Crystal; Space group; Case; Functional; Remark; Surface formation energy [J m-2]
NpIr2Si2 (100); P4/nmm; 4.1 Å slab; PBEsol; not the ground state; 1.86
Pd4CuSn; C2/m; (010) surface, 17.2 Å film; PBEsol; -; 1.72
NiSn2 (010); Pnma; 6.0 Å slab; HISS; doubtful: it includes the strain energy of another functional's geometry; 0.75
YZr5In6 (001); Immm; 13.4 Å slab; SevenNet-l3i5 (machine-learned potential); -; 1.06
Ti6In2N; Fm-3m; (111) surface, 9.5 Å film; r2SCAN; -; 1.79
V2Al3 (110); P4/m; 8.5 Å slab; r²SCAN+rVV10; -; 2.51
SrSn2Se3 (10-10); P-3m1; 7.4 Å slab; PBEsol; -; 0.51
Mg4Ag3 (100); I4/mmm; 8.3 Å slab; HISS; doubtful: it includes the strain energy of another functional's geometry; 1.00
AgMnBr3 (110); C2/m; 11.5 Å slab; HSE06; -; 0.10
Mn4FeAl5; P4/mmm; (110) surface, 7.9 Å film; MACE-MPA-0 (machine-learned potential); -; 1.82
ZrIrP (100); Pnma; 9.7 Å slab; PET-OMat-S (machine-learned potential); -; 2.24
In5P3As2; C2; (100) surface, 9.4 Å film; optB88-vdW; doubtful: it includes the strain energy of another functional's geometry; 0.82
RuIr3 (0001); P63/mmc; 10.9 Å slab; optB88-vdW; doubtful: it includes the strain energy of another functional's geometry; 2.80
Tl5BiTe4; C2/m; (010) surface, 9.0 Å film; PET-MAD-S 1.6 (machine-learned potential); -; 0.25
Ca2VO4; Pbam; (010) surface, 4.6 Å film; r2SCAN; -; 1.55
TaPd3 (001); Pmmn; 14.5 Å slab; MS-PBEl; doubtful: it includes the strain energy of another functional's geometry; 1.79
AlB2-type chromium diboride (11-20); P6/mmm; 7.4 Å slab; LDA; doubtful: it includes the strain energy of another functional's geometry; 3.13
SrTaF7; P21/m; (010) surface, 7.2 Å film; PBEsol; -; 0.21
Sc2Ti2Sn2O (100); I4/mmm; 8.2 Å slab; HSE06; doubtful: it includes the strain energy of another functional's geometry; 1.41
Sr2ZnNAs (100); P21/m; 19.5 Å slab; HSE06; -; 0.59
Ca4S3 (10-11); R-3m; 10.2 Å slab; HSEsol; doubtful: it includes the strain energy of another functional's geometry; 1.07
Mg4NiO5; C2/m; (100) surface, 8.6 Å film; vdW-DF2; doubtful: it includes the strain energy of another functional's geometry; 3.11
ordered HgSe0.2Te0.8 (100); I-4; 5.1 Å slab; PET-OMAD-S (machine-learned potential); -; 0.25
Mg8In3; C2/m; (110) surface, 8.1 Å film; MACE-MPA-0 (machine-learned potential); -; 0.66
Ba3CaMg (010); Cmcm; 12.1 Å slab; r2SCAN; -; 0.29
YNi2Cu4 (101); I4/mmm; 3.8 Å slab; HSE12s+SOC; doubtful: it includes the strain energy of another functional's geometry; 1.55
palladium tetrafluoride (100); Fdd2; 11.5 Å slab; PBEsol; -; 0.90
B1 sodium hydride (001); -; 9.6 Å slab; PBEsol; -; 0.23
GST124 (10-11); R-3m; 7.3 Å slab; LDA; doubtful: it includes the strain energy of another functional's geometry; 0.42
ordered In0.25Al0.75Sb (010); Cm; 6.6 Å slab; r2SCAN; -; 0.61
BaAuGe2 (001); Cmcm; 6.7 Å slab; SevenNet-0 (machine-learned potential); -; 0.52
Sr5Sn2; C2/c; (001) surface, 12.6 Å film; vdW-DF-C09; doubtful: it includes the strain energy of another functional's geometry; 0.85